DFT results

Ag2 Al2 S1 Se2 Te1 (No. 1) (at 6 GPa) was studied in GGA-PBEsol (remark: without LO-TO splitting), where its top zone-centre optical mode equals 451 cm-1.
As2 Cd1 (No. 98) (-1.5% biaxial strain in the (110) plane) was studied in optPBE-vdW (remark: without LO-TO splitting), where its top zone-centre optical mode equals 239 cm-1.
Within GGA-PBEsol, Nb1 Si2 W1 (No. 99) (remark: without LO-TO splitting) is found to have a top zone-centre optical mode of 365 cm-1.
Hf1 Nb5 (No. 12) was studied in r2SCAN meta-GGA (remark: without LO-TO splitting), where its top zone-centre optical mode equals 192 cm-1.
Within MACE-MPA-0+D3(BJ) (machine-learned potential), Cd3 Ga1 In2 P3 Se3 (No. 8) (at 3 GPa) (remark: without LO-TO splitting) is found to have a top zone-centre optical mode of 360 cm-1.
Ag2 B2 S2 Se1 Te1 (No. 5) (+2.4% biaxial strain in the (001) plane) was studied in GGA-PBEsol (remark: without LO-TO splitting), where its top zone-centre optical mode equals 639 cm-1.
Sr2Mg2Pt2Si3Ge (C2) was studied in r2SCAN meta-GGA (remark: without LO-TO splitting), where its top zone-centre optical mode equals 372 cm-1.
Within MACE-MPA-0 (machine-learned potential), zeta′-Au₅Sn (remark: without LO-TO splitting) is found to have a top zone-centre optical mode of 120 cm-1.
Ce2O2Se (P-3m1) was studied in MACE-MPA-0 (machine-learned potential) (remark: without LO-TO splitting), where its top zone-centre optical mode equals 345 cm-1.
Al3 Bi2 P1 (No. 156) was studied in DFT-LDA (remark: without LO-TO splitting), where its top zone-centre optical mode equals 415 cm-1.
S6 Sn2 Zr1 (No. 148) (on the lattice of ZrSn2Se6) was studied in HSE06+D3(BJ) (remark: without LO-TO splitting), where its top zone-centre optical mode equals 317 cm-1.
Within PET-OMAD-S (machine-learned potential), KPbSb (P4/nmm) (remark: without LO-TO splitting) is found to have a top zone-centre optical mode of 107 cm-1.